- Ba2SrAu3O6 (C2/m): r2SCAN+D3(BJ)-ATM electronic density of states near the Fermi level (within about 0.4 eV) 1.109 states/eV per atom, ΔE_mix vs. R3̄m BaAuO₂ and R3̄m SrAuO₂ 1.450 meV atom⁻¹
- ZrPdIn₅ (No. 123): TM electronic density of states near the Fermi level (within about 0.4 eV) 0.462 states/eV per atom
- MgAuSe₂O₆ (No. 2), neutral oxygen interstitial, 30-atom cell: r2SCAN meta-GGA (remark: doubtful: the average over energy may be far from the value at the Fermi level itself, and can even change the other way) electronic density of states near the Fermi level (within about 0.4 eV) 0.108 states/eV per atom
- CrIr3 (P63/mmc), neutral Ir vacancy, 24-atom cell: rVV10 electronic density of states near the Fermi level (within about 0.4 eV) 0.874 states/eV per atom, spin polarization near the Fermi level 23.75 %, total spin moment ms of the cell 3.8 μB, highest spin moment of any atom 1.112 μB
- Pd₃CuO (No. 221): LDA+U electronic density of states near the Fermi level (within about 0.4 eV) 0.530 states/eV per atom
- Pt₂NiAl₃ (No. 123): r2SCAN meta-GGA electronic density of states near the Fermi level (within about 0.4 eV) 0.347 states/eV per atom, Voigt–Reuss–Hill shear modulus 44.23 GPa, polycrystalline Young's modulus (Hill) 123.3 GPa, elastic stiffness constant C11 204.8 GPa, elastic stiffness constant C12 181.1 GPa, elastic stiffness constant C13 189.7 GPa
- Ba₂ZrRhO₆ (No. 225), hafnium atom occupying a zirconium lattice site, 1 in 4: r2SCAN meta-GGA electronic density of states near the Fermi level (within about 0.4 eV) 0.362 states/eV per atom, spin polarization near the Fermi level -60.01 %, total spin moment ms of the cell 3.999 μB, highest spin moment of any atom 0.590 μB
- rhombohedral Sb (No. 166): rSCAN (remark: doubtful) electronic density of states near the Fermi level (within about 0.4 eV) 0.130 states/eV per atom